Simulation summary

1. β-Si$_3$N$_4$(0001) slab with coverages of 6.0 nm⁻² for Si-H and 6.0 nm⁻² for NH, Mo(CO)6 adsorbed, 1.50 nm² cell, gas at 10 Pa: transition-state theory on r2SCAN+rVV10 (remark: not checked against measurements) log10 θ$_{eq}$ of the intact molecule at 250 °C, neglecting reactions -9.0
2. amorphous SiO2 with 4.1 OH per nm², TiCl4 adsorbed on a full inhibitor layer of bis(dimethylamino)dimethylsilane (bound by SiMe2(NMe2)2 + H* → SiC4H12N* + C2H7N; 2.1 per nm²), less one molecule per cell,, 1.45 nm² cell, gas at 10 Pa: transition-state theory on r2SCAN+rVV10 (remark: not checked against measurements; one patch of a glass that a learned potential made; the reference layer relaxed to a lower form; the slab has a lower form; with estimated vibrations) log10 θ$_{eq}$ of the intact molecule at 250 °C, neglecting reactions -7.3
3. amorphous Al2O3 with 7.2 OH per nm², Mo(CO)6 adsorbed on a full inhibitor layer of hexanethiol (bound by HexSH + OH* → C6H13S* + H2O; 4.5 per nm²), less one molecule per cell,, 1.11 nm² cell, gas at 10 Pa: transition-state theory on r2SCAN+rVV10 (remark: not checked against measurements; one patch of a glass that a learned potential made; the slab has a lower form; with estimated vibrations) log10 θ$_{eq}$ of the intact molecule at 250 °C, neglecting reactions -8.1
4. amorphous MoO$_3$ with an OH density of 4.1 nm⁻², as a model of native Mo oxide, tricarbonyl(trimethylenemethane)ruthenium adsorbed on a full inhibitor layer of (dimethylamino)trimethylsilane (bound by SiMe3(NMe2) + H* → SiC3H9* + C2H7N; 2.7 per nm²), 1.46 nm² cell, gas at 10 Pa: transition-state theory on optB88-vdW//r2SCAN+rVV10 (remark: not checked against measurements; one patch of a glass that a learned potential made; with estimated vibrations) log10 θ$_{eq}$ of the intact molecule at 250 °C, neglecting reactions -7.9
5. bare Ru(0001) surface, (tert-butylimido)tris(dimethylamido)tantalum adsorbed, 1.01 nm² cell, gas at 10 Pa: transition-state theory on optB88-vdW//r2SCAN+rVV10 (remark: not checked against measurements; crowded by its periodic images) log10 θ$_{eq}$ of the intact molecule at 250 °C, neglecting reactions 0.0
6. clean TiN(100), trimethylamine adsorbed, 1.16 nm² cell, gas at 10 Pa: transition-state theory on optB88-vdW//r2SCAN+rVV10 (remark: not checked against measurements) log10 θ$_{eq}$ of the intact molecule at 250 °C, neglecting reactions -3.1
7. clean TiC(100), HfCl4 adsorbed on a full inhibitor layer of butanethiol (bound by BuSH → C4H9S* + H*; 2.5 per nm²), 1.21 nm² cell, gas at 10 Pa: transition-state theory on r2SCAN+rVV10 (remark: not checked against measurements; with estimated vibrations) log10 θ$_{eq}$ of the intact molecule at 250 °C, neglecting reactions 0.0
8. disordered RuO2 layer on Ru(0001), with 3.8 OH per nm² (a model of ruthenium's native oxide), MoCl5 adsorbed on a full inhibitor layer of (dimethylamino)trimethylsilane (bound by SiMe3(NMe2) + H* → SiC3H9* + C2H7N; 2.5 per nm²), less one molecule per cell,, 1.57 nm² cell, gas at 10 Pa: transition-state theory on rev-vdW-DF2//r2SCAN+rVV10 (remark: not checked against measurements; its electronic state is in doubt; one patch of a glass that a learned potential made; with estimated vibrations) log10 θ$_{eq}$ of the intact molecule at 400 °C, neglecting reactions -3.8
9. Cu$_2$O(100) with 5.6 bridging OH/nm² (model of native copper oxide), bis(cyclopentadienyl)ruthenium adsorbed, 1.43 nm² cell, gas at 10 Pa: transition-state theory on HSE06-D3(BJ)//r2SCAN+rVV10 (remark: not checked against measurements) log10 θ$_{eq}$ of the intact molecule at 250 °C, neglecting reactions -4.1
10. bare W(110), MoO2Cl2 adsorbed on a full inhibitor layer of 3-hexyne (bound by hexyne → C6H9* + ½ H2; 3.4 per nm²), 1.48 nm² cell, gas at 10 Pa: transition-state theory on r2SCAN+rVV10 (remark: not checked against measurements; with estimated vibrations) log10 θ$_{eq}$ of the intact molecule at 400 °C, neglecting reactions -8.8
11. amorphous HfO$_2$ surface with an OH density of 6.7 nm⁻², tricarbonyl(trimethylenemethane)ruthenium adsorbed on a full inhibitor layer of bis(dimethylamino)dimethylsilane (bound by SiMe2(NMe2)2 + H* → SiC4H12N* + C2H7N; 1.7 per nm²), 1.19 nm² cell, gas at 10 Pa: transition-state theory on HSE06-D3(BJ)//r2SCAN+rVV10 (remark: not checked against measurements; one patch of a glass that a learned potential made; with estimated vibrations) log10 θ$_{eq}$ of the intact molecule at 250 °C, neglecting reactions -8.6
12. bare Mo(110), MoO2Cl2 adsorbed on a full inhibitor layer of acetic acid (bound by AcOH → C2H3O* + O* + ½ H2; 3.9 per nm²), 1.54 nm² cell, gas at 10 Pa: transition-state theory on r2SCAN+rVV10 (remark: not checked against measurements; with estimated vibrations) log10 θ$_{eq}$ of the intact molecule at 400 °C, neglecting reactions 0.0
13. amorphous WO$_3$ with 4.1 OH/nm² (model of the native oxide on W), MoO2Cl2 adsorbed on a full inhibitor layer of ethanol (bound by EtOH + OH* → C2H5O* + H2O; 3.4 per nm²), 1.46 nm² cell, gas at 10 Pa: transition-state theory on r2SCAN+rVV10 (remark: not checked against measurements; one patch of a glass that a learned potential made; with estimated vibrations) log10 θ$_{eq}$ of the intact molecule at 400 °C, neglecting reactions -7.5
14. amorphous InGaZnO$_4$ surface with an OH density of 6.9 nm⁻², MoO2Cl2 adsorbed on a full inhibitor layer of aniline (bound by aniline + OH* → C6H6N* + H2O; 4.3 per nm²), less one molecule per cell,, 1.16 nm² cell, gas at 10 Pa: transition-state theory on HSE06-D3(BJ)//r2SCAN+rVV10 (remark: not checked against measurements; one patch of a glass that a learned potential made; the slab has a lower form; with estimated vibrations) log10 θ$_{eq}$ of the intact molecule at 400 °C, neglecting reactions -4.7
15. amorphous TiO$_2$ surface with an OH density of 4.1 nm⁻², tetrakis(dimethylamido)hafnium adsorbed on a full inhibitor layer of ethanol (bound by EtOH + OH* → C2H5O* + H2O; 4.1 per nm²), less one molecule per cell,, 1.46 nm² cell, gas at 10 Pa: transition-state theory on optB88-vdW//r2SCAN+rVV10 (remark: not checked against measurements; one patch of a glass that a learned potential made; with estimated vibrations) log10 θ$_{eq}$ of the intact molecule at 250 °C, neglecting reactions -1.7
16. amorphous Si$_2$N$_2$O functionalized with NH$_2$ at 1.7/nm², OH at 3.4/nm² and NH at 3.4/nm², SiH4 adsorbed, 1.18 nm² cell, gas at 10 Pa: transition-state theory on rev-vdW-DF2//r2SCAN+rVV10 (remark: not checked against measurements; one patch of a glass that a learned potential made; the slab has a lower form) log10 θ$_{eq}$ of the intact molecule at 250 °C, neglecting reactions -8.4
17. bare Pt(111), tetrakis(dimethylamido)hafnium adsorbed on a full inhibitor layer of ethanol (bound by EtOH → C2H5O* + ½ H2; 4.2 per nm²), 1.67 nm² cell, gas at 10 Pa: transition-state theory on rev-vdW-DF2//r2SCAN+rVV10 (remark: not checked against measurements; the reference layer relaxed to a lower form; with estimated vibrations) log10 θ$_{eq}$ of the intact molecule at 250 °C, neglecting reactions -15.8
18. bare Cu(111) surface, tetrakis(tert-butoxo)hafnium adsorbed on a full inhibitor layer of ethanol (bound by EtOH → C2H5O* + ½ H2; 4.7 per nm²), 1.48 nm² cell, gas at 10 Pa: transition-state theory on rev-vdW-DF2//r2SCAN+rVV10 (remark: not checked against measurements; the inhibitors move aside, over an unknown barrier; with estimated vibrations) log10 θ$_{eq}$ of the intact molecule at 250 °C, neglecting reactions -10.9
19. H-passivated Si(100)-2×1 with each dimer atom bonded to one H, butylphosphonic acid adsorbed, 1.18 nm² cell, gas at 10 Pa: transition-state theory on rev-vdW-DF2//r2SCAN+rVV10 (remark: not checked against measurements) log10 θ$_{eq}$ of the intact molecule at 250 °C, neglecting reactions -9.0
20. wurtzite CoO(0001) with 5.7 bridging OH per nm² (a model of cobalt's native oxide), MoCl5 adsorbed on a full inhibitor layer of butanethiol (bound by BuSH + OH* → C4H9S* + H2O; 5.7 per nm²), 1.40 nm² cell, gas at 10 Pa: transition-state theory on optB88-vdW//r2SCAN+rVV10 (remark: not checked against measurements; this method nearly closes the oxide's gap; with estimated vibrations) log10 θ$_{eq}$ of the intact molecule at 400 °C, neglecting reactions -6.8
21. bare cubic TaN(100), distorted, butylphosphonic acid adsorbed, 1.54 nm² cell, gas at 10 Pa: transition-state theory on optB88-vdW//r2SCAN+rVV10 (remark: not checked against measurements; a structure isn't fully relaxed; its electronic state is in doubt; the adsorbed molecule has all but reacted; the ideal slab's distortion is peculiar to this cell) log10 θ$_{eq}$ of the intact molecule at 250 °C, neglecting reactions 0.0